near-interfacial (V_O + N) defect in the a-Al$_{2}$O$_{3}$/bixbyite In$_{2}$O$_{3}$(001) heterostructure, 5.2 Å into the a-Al$_{2}$O$_{3}$ from interface 1 / DFT (r2SCAN) (remark: one site in one model; the passivant doesn't stay bonded at the defect; includes a wider rearrangement of the stack; the same calculation in HSE06 missed its lab check) / +4/+3 transition level above the VBM of bixbyite In$_{2}$O$_{3}$ 0.75 eV